Calculated properties

## interstitial H near the interface of amorphous HfO2 on monolayer WSe2, 0.3 Å into the monolayer WSe2 from interface 1, bonded to 1 O at charge +1, bonded to 1 Hf at charge -1
HSE06+D3(BJ) results
remark: one site in one model
nearest-neighbour distance of the H atom (H–Hf), q = 0: 2.108 angstrom